First-principles data

At the r²SCAN, for the best-conducting or the mean polarisation level, Ca3Pt in #63 (wavelength: 633, thickness: 10) shows a lowest plasmon energy ħω_p (highest-conductivity or averaged polarization) of 9.91 eV.
At the PBEsol, for the best-conducting or the mean polarisation level, ScMgPt2 in #225 (wavelength: 633, thickness: 10) (remark: above a zero of ε1 at 2.69 eV that is too damped to count) shows a lowest plasmon energy ħω_p (highest-conductivity or averaged polarization) of 11.38 eV.
At the r²SCAN, for the best-conducting or the mean polarisation level, 1T-tantalum carbosulfide shows a lowest plasmon energy ħω_p (highest-conductivity or averaged polarization) of 1.90 eV.
According to r²SCAN, for the best-conducting or the mean polarisation, Ni2InSn3 in Fmm2 (remark: above a zero of ε1 at 2.58 eV that is too damped to count) has a lowest plasmon energy ħω_p (highest-conductivity or averaged polarization) of 14.44 eV.
According to r²SCAN, for the best-conducting or the mean polarisation, LiY2Zn2 in #127 has a lowest plasmon energy ħω_p (highest-conductivity or averaged polarization) of 4.14 eV.
At the r²SCAN, for the best-conducting or the mean polarisation level, K2Pd3IrTe4 in P-4m2 (wavelength: 633, thickness: 10) shows a lowest plasmon energy ħω_p (highest-conductivity or averaged polarization) of 1.71 eV.
At the r²SCAN, for the best-conducting or the mean polarisation level, SrAlSn in #156 (remark: above a zero of ε1 at 0.94 eV that is too damped to count) shows a lowest plasmon energy ħω_p (highest-conductivity or averaged polarization) of 11.78 eV.
At the r²SCAN+rVV10, for the best-conducting or the mean polarisation level, CaY2Te2Se in #71 shows a lowest plasmon energy ħω_p (highest-conductivity or averaged polarization) of 1.89 eV.